Simulation summary

With rev-vdW-DF2, we obtain for N atom adsorbed on the Mo(110) surface a shortest bond from adsorbate N to surface Mo of 1.95 Å.